{"compound": "GaP (F-43m) with a substitutional carbon concentration of 1.5×10²¹ cm⁻³ (6.25% of the phosphorus sublattice)", "system": "neutral dopants in a periodic supercell, undoped r2SCAN lattice parameters, without SOC", "method": "DFT-r2SCAN", "remark": "not checked against measurements", "height of the L valley above the bottom of the conduction band in the pure host [eV]": 0.186, "L-valley energy shift with respect to the CB edge due to doping [eV]": -0.056, "Ec(Γ) − E_CBM in the undoped host [eV]": 0.485}
{"compound": "amorphous SiO2 with 4.1 OH/nm²", "system": "reaction O-H* + O-AlBr2* → (O)2AlBr* + HBr (later ligand exchange; following O-H* + AlBr3 → O-AlBr2* + HBr; the grafted Al is bonded to one O and one OH of the surface), surface supercell of 1.45 nm²", "method": "transition-state theory on ωB97M-V//r2SCAN+rVV10", "remark": "r2SCAN+rVV10 missed its lab check on barriers; one patch of a glass that a learned potential made; the products lie above the transition state", "log10 of k in 1/s for the activated step at a temperature of 100 °C": -3.8, "log10 of k in 1/s for the activated step at a temperature of 200 °C": -0.1, "log10 of k in 1/s for the activated step at a temperature of 300 °C": 2.3, "log10 of k in 1/s for the activated step at a temperature of 400 °C": 3.9}
{"compound": "single-layer SnS-type Ge2STe with upper Ge/S and lower Ge/Te atoms", "system": "lowest form kept from a search in a 2×2 cell, on the polar form's lattice, space group Cmm2", "method": "r2SCAN+rVV10", "remark": "not checked against measurements; only roughly relaxed, and may have returned to the polar or another known form", "magnitude of ΔV across it [V]": 0.01, "vertical distance between the topmost and bottommost atoms [Å]": 2.67}
{"compound": "lithium- and yttrium-codoped wurtzite ZnO, with 8.33% and 8.33% of cation sites occupied, respectively", "system": "zero stress, one Zn40Li4Y4O48 special quasirandom structure (SQS)", "method": "r2SCAN+rVV10", "effective coordination number (ECN) of O": 3.9, "average length of bonds to O [Å]": 1.985}